Compound & Symmetry & System & Method & Cell length a [Å] & b [Å] & c lattice constant [Å] & Doped-site bond distance d$_{avg}$, averaged over the 6 nearest neighbours [Å] & Lattice volume change on a per-atom basis [%] \\
\hline
M'-YTaO4 & P2/c & Hf substituting for Ta, 1 in 4 & GGA-PBE & 5.179 & 5.501 & 5.346 & 2.109 & 0.190 \\